{"compound": "borophosphosilicate glass (Si28B6P4O75, B:P:Si = 3:2:14)", "system": "reaction P-O + HF → P-F + H-O of one molecule with one P-O bond, at one 1.57 Å bond picked for a low transition state and for a low product, with the attacked P bonded to 4 O, and the leaving O to 1 P and 1 Si at an angle of 151° to the bond", "method": "PBE0-D3(BJ) on r²SCAN+rVV10 geometries", "remark": "the glass is a bond-switching model; the highest of 2 saddles; the H passes by way of another atom; a higher saddle may lie on the way", "calculated Eg(Γ) at the transition state [eV]": 7.50}
{"compound": "TiO2 (amorphous)", "system": "reaction Ti-O + H2O → Ti-OH + H-O of one molecule with one Ti-O bond, one bond chosen for a low-lying TS, d(Ti–O) = 1.92 Å, ∠Ti–O–Ti = 105° and 114° from this bond, 5 O on the attacked Ti, 3 Ti on the leaving O", "method": "r²SCAN+rVV10", "remark": "a learned potential made the glass", "calculated zone-centre energy gap of the cell prior to the molecule's arrival [eV]": 3.00, "calculated Γ-point band gap of the supercell in the pre-reaction complex [eV]": 3.03}